Calculated properties

Compound, Space group, Method, Remark, Alloy formation enthalpy from the Pm-3n parent compounds Pt3O4 and Pt3S4 [meV per atom]
rhombohedral Pt6S7O, "R32, #155", SevenNet-l3i5 (machine-learned potential), doubtful: the cell and its end members may not have kept one structure, 89.22
rhombohedral Pt3SO3, "R-3c, #167", r2SCAN-L, doubtful: it includes the strain energy of another functional's geometry, 52.49